First-principles data

| Compound | Symmetry | Method | Result |
|---|---|---|---|
| InGaS3 | R32 | PBEsol | elastic stiffness coefficient c13 54.07 GPa; elastic stiffness coefficient c33 131.4 GPa; elastic stiffness coefficient c44 20.63 GPa; Poisson's ratio from the Hill-averaged bulk and shear moduli 0.356; polycrystalline P-wave velocity 5.134 km s⁻¹; polycrystalline transverse sound velocity 2.428 km s⁻¹ |
| ordered In₀.₆Ga₀.₂Al₀.₂P | #160 | PBEsol | elastic stiffness coefficient c13 40.49 GPa; elastic stiffness coefficient c33 141.8 GPa; elastic stiffness coefficient c44 32.78 GPa; Poisson's ratio from the Hill-averaged bulk and shear moduli 0.281; estimated Vickers hardness (empirical correlation) 5.617 GPa; polycrystalline P-wave velocity 5.363 km s⁻¹ |
| ZrTaB₂ | #166 | PBE | elastic stiffness coefficient c13 144.2 GPa; elastic stiffness coefficient c33 323.3 GPa; elastic stiffness coefficient c44 160.6 GPa; Poisson's ratio from the Hill-averaged bulk and shear moduli 0.250; polycrystalline P-wave velocity 6.314 km s⁻¹; polycrystalline transverse sound velocity 3.646 km s⁻¹ |
| RhCoAl₂ | #123 | PBEsol | elastic stiffness coefficient c13 135.7 GPa; elastic stiffness coefficient c33 344.6 GPa; elastic stiffness coefficient c44 132.7 GPa; maximum local spin moment 0.200 μB; Poisson's ratio from the Hill-averaged bulk and shear moduli 0.260 |
| HfSiC2 | P3m1 | PBEsol | elastic stiffness coefficient c13 133.3 GPa; elastic stiffness coefficient c33 237.8 GPa; elastic stiffness coefficient c44 45.29 GPa; Poisson's ratio from the Hill-averaged bulk and shear moduli 0.338; polycrystalline P-wave velocity 5.887 km s⁻¹; polycrystalline transverse sound velocity 2.912 km s⁻¹ |
| ordered In₀.₅Al₁.₅O₃ | #146 | PBE | elastic stiffness coefficient c13 99.79 GPa; elastic stiffness coefficient c33 341.3 GPa; elastic stiffness coefficient c44 95.08 GPa |
| Sc₂BiO₄Cl | #123 | PBEsol | elastic stiffness coefficient c13 64.97 GPa; elastic stiffness coefficient c33 173.2 GPa; elastic stiffness coefficient c44 6.58 GPa |
| Al₂NP | #166 | PBEsol | elastic stiffness coefficient c13 108.4 GPa; elastic stiffness coefficient c33 303.2 GPa; elastic stiffness coefficient c44 77.64 GPa; Poisson's ratio from the Hill-averaged bulk and shear moduli 0.352; polycrystalline P-wave velocity 7.889 km s⁻¹; polycrystalline transverse sound velocity 3.771 km s⁻¹ |